| formula | space group | system | method | bulk elastic modulus [GPa] |
|---|---|---|---|---|
| RuInSn | P4/mbm | 1/1 SL | MACE-MPA-0 (machine-learned potential) | 94 |
| BaSrNi6 | R-3m | 1 + 1 superlattice | PET-OMat-S (machine-learned potential) | 70 |